Simulation summary

Ag6Ti2HfMg3 (Cmmm) by r2SCAN => mean atomic volume 18.0 Å³ per atom
Mo3Nb2Se10 (Cm), biaxially strained by -1.2% in the (001) plane by r²SCAN+D3(BJ) => mean atomic volume 20.5 Å³ per atom
VNi3Se4 (P-42m) by r2SCAN => mean atomic volume 19.2 Å³ per atom
AlMn3Te6 (Pm), P = 1.5 GPa by PBEsol => mean atomic volume 24.6 Å³ per atom